Computed values

| Compound | Symmetry | System | Theory | Result |
|---|---|---|---|---|
| Ag5 Au5 Pt2 | Pmmm | uniaxial strain ∥ [010]: -2% | r2SCAN | maximum first-shell bond length around gold 2.925 Å; mean transverse strain ε_trans 0.860 % |
| CuNi2AuIn2 | Cmmm | - | r2SCAN | maximum first-shell bond length around gold 3.545 Å |
| Au3 Fe2 Ir2 Pt1 | Pmmm | biaxial ε_∥ = -1.6%, (010) plane | PBEsol | maximum first-shell bond length around gold 2.787 Å; out-of-plane strain ε_⊥ for the (010) orientation 2.063 % |
| Au2 V1 | Cmcm | biaxial ε_∥ = +1.2%, (010) plane | PBEsol | maximum first-shell bond length around gold 2.874 Å; out-of-plane strain ε_⊥ for the (010) orientation -0.769 % |
| Au4 Ti1 | Pnma | biaxial ε_∥ = -0.75%, (001) plane | r2SCAN | maximum first-shell bond length around gold 2.982 Å; out-of-plane strain ε_⊥ for the (001) orientation 0.725 % |
| Au1 Pd3 Ta4 | Pm | biaxial ε_∥ = +1%, (100) plane | r2SCAN | maximum first-shell bond length around gold 2.815 Å |
| Au1 Ir5 | Cmmm | biaxial ε_∥ = +2%, (100) plane | r2SCAN | maximum first-shell bond length around gold 2.861 Å; out-of-plane strain ε_⊥ for the (100) orientation -1.823 % |
| Au1 La1 Si1 Zn2 | Imm2 | uniaxial strain ∥ [100]: -1.2% | r2SCAN | maximum first-shell bond length around gold 2.606 Å; mean transverse strain ε_trans 0.366 % |
| TiAu6Sn | C2/m | +2.25% biaxial strain in the (001) plane | r2SCAN | maximum first-shell bond length around gold 3.087 Å; out-of-plane strain ε_⊥ for the (001) orientation -3.659 % |
| Au2 Mg3 Zn1 | Cmmm | uniaxial strain ∥ [010]: -2% | r2SCAN | maximum first-shell bond length around gold 3.489 Å; mean transverse strain ε_trans 0.646 % |
| Au1 Cu7 Pt1 | Imm2 | - | r2SCAN | maximum first-shell bond length around gold 2.723 Å |
| Ag2 Au1 Te2 | C2/m | biaxial ε_∥ = -1.2%, (010) plane | PBEsol | maximum first-shell bond length around gold 2.983 Å; out-of-plane strain ε_⊥ for the (010) orientation 0.708 % |
| Au2GeSe3 | Cmc21 | -0.75% biaxial strain in the (100) plane | r2SCAN+D3(BJ) | maximum first-shell bond length around gold 2.441 Å; out-of-plane strain ε_⊥ for the (100) orientation 1.338 % |
| Au2 H8 Sn1 | P-1 | uniaxial strain ∥ [100]: +1.6% | r2SCAN+D3(BJ) | maximum first-shell bond length around gold 2.011 Å; mean transverse strain ε_trans -0.297 % |
| Ba4Au2BiP | Pmmm | - | HSE06 | maximum first-shell bond length around gold 4.075 Å |
| Au1 In2 | Pnma | biaxial ε_∥ = -3%, (001) plane | r2SCAN | maximum first-shell bond length around gold 3.386 Å; out-of-plane strain ε_⊥ for the (001) orientation 4.822 % |
| As8 Au4 Ba1 Sr5 Zn4 | C2/m | at 1 GPa | r2SCAN | maximum first-shell bond length around gold 2.563 Å; volume strain ε_V -1.650 % |
| Au1 P1 Te1 | Cm | uniaxial strain ∥ [010]: +1.2% | PBEsol | maximum first-shell bond length around gold 3.120 Å; mean transverse strain ε_trans -0.464 % |
| Au1 Nb4 | Fmmm | uniaxial strain ∥ [001]: -1.2% | r2SCAN | maximum first-shell bond length around gold 3.459 Å; mean transverse strain ε_trans 0.515 % |
| Au1 In1 Ni4 | C2/m | at 7.5 GPa | r2SCAN | maximum first-shell bond length around gold 2.711 Å; volume strain ε_V -3.757 % |
| Al3 Au1 O6 | P-1 | at 4 GPa | HSE06 | maximum first-shell bond length around gold 1.971 Å; volume strain ε_V -1.975 % |
| B19 TiAu martensite | - | uniaxial strain ∥ [010]: +0.75% | r2SCAN | maximum first-shell bond length around gold 3.006 Å; mean transverse strain ε_trans -0.240 % |
| Au1 Cu1 Ni1 Sr1 | Pm | biaxial ε_∥ = +0.5%, (100) plane | r2SCAN | maximum first-shell bond length around gold 3.320 Å; out-of-plane strain ε_⊥ for the (100) orientation -0.525 % |
| Ag2 Au1 Ba3 Mg6 Pt3 | Fmm2 | biaxial ε_∥ = -3%, (010) plane | r2SCAN | maximum first-shell bond length around gold 2.804 Å; out-of-plane strain ε_⊥ for the (010) orientation 3.204 % |
| Au1 La2 Ni2 | Cmmm | biaxial ε_∥ = -1.6%, (001) plane | r2SCAN | maximum first-shell bond length around gold 2.716 Å; out-of-plane strain ε_⊥ for the (001) orientation 1.767 % |
| Au1 O2 Pt1 | P2/m | uniaxial strain ∥ [001]: -3% | r2SCAN | maximum first-shell bond length around gold 3.306 Å; mean transverse strain ε_trans 1.495 % |
| Au10 Pd1 W2 Zn3 | Amm2 | biaxial ε_∥ = -0.5%, (001) plane | r2SCAN | maximum first-shell bond length around gold 3.032 Å; out-of-plane strain ε_⊥ for the (001) orientation 0.712 % |
| CaLaAuSSe2 | Cmcm | at 2 GPa | r2SCAN | maximum first-shell bond length around gold 2.592 Å; volume strain ε_V -3.377 % |
| Au1 Eu1 | Cmcm | - | PBEsol | maximum first-shell bond length around gold 3.167 Å |
| Au1 Na1 O2 | Cmcm | - | PBEsol | maximum first-shell bond length around gold 2.007 Å |